{"formula": "Li2Cu3Ni3", "sg": "Fmmm, no. 69", "xc": "TM", "remark": "doubtful: the cell and its end members may not have kept one structure", "mixing enthalpy with respect to Pm-3m LiCu3 and Pm-3m LiNi3 [meV per atom]": 15.26}